First-principles data

r2SCAN+rVV10 gives C on Se's site beside C on Se's site across the layer in free-standing monolayer 2H-WSe2 (remark: not checked against measurements) a formation energy when neutral (from graphite and solid Se) of 6.00 eV.